crystal	symmetry	case	method	remark	A_iso(⁶⁹Ga) [MHz]	⁶⁹Ga anisotropic hyperfine parameter b (A∥ = a + 2b) [MHz]
wurtzite gallium nitride	P63mc	Ga-site Ca (Ca(Ga)), charge +1, spin 1, about Cs symmetry, nucleus: Ga with 4 N at 1.94 to 1.95 Å, 4.68 Å from the atom with the most spin, mean of 2 alike	HSE06	the isotropic part lacks core polarization	-5.91	1.58